Simulation summary

We ran DFT-LDA on RbKAgAs (rubidium potassium silver arsenide) in P2_1/m and found that its mean atomic volume is 28.7 Å³/atom.